First-principles data

At the LDA level, monoclinic ScTeSe (Cm, monoclinic) shows a volume of 25.4 Å³/atom. At the HSE06 level, rhombohedral SrCa3Pb6Ga2 (R3m, rhombohedral) (cell parameters taken from SrCa3Mg6Ga2) shows a calculated band gap of 0.00 eV. According to HSE06, triclinic Mg2SnPbPAs3 (P1, triclinic) has a calculated band gap of 0.95 eV. According to PET-OMat-S+D3(BJ) (machine-learned potential), rhombohedral InAl7As5P3 (R3m, rhombohedral) has a bulk modulus of 75 GPa. According to HSE06, tetragonal In2Ga2BAs5 (I-4m2, tetragonal) (+4.5% strain along the [110] axis, no transverse cell relaxation) has a calculated smallest direct gap of 0.270 eV. At the HSE06 level, orthorhombic ZnHg3S4 (Amm2, orthorhombic) shows a volume of 25.6 Å³/atom. According to r2SCAN0, tetragonal SnO2 (I-42d, tetragonal) has a calculated smallest direct gap of 5.211 eV. Measurements on SnO2 (P42/mnm) find a band gap of 3.5 eV (n-type electrode). According to RS-DDH, cubic Fr2PdH6 (Fm-3m, cubic) has a calculated band gap of 5.81 eV.